According to r²SCAN+rVV10, the etch step (*Si)(*SiH)2SiH + HCl(g) → (*Si)(*SiH)2SiCl + H2(g) (HCl replacing H) on hydrogen-terminated silicon (110) with one Si-H bond per top-layer atom (cell area 1.25 nm²) has a new Si-Cl bond length in the product of 2.09 Å.
According to r²SCAN+rVV10, the etch step (*O)2(*S)SiF + HCl(g) → (*O)(*S)SiClF + *OH (HCl breaking the Si-O back bond; S in place of one of the site's O neighbours) on α-cristobalite SiO2(101) with 4.9 single silanols per nm² (1.63 nm² cell) has a new Si–Cl bond length in the product of 2.04 Å and a new O–H bond length in the product of 0.96 Å.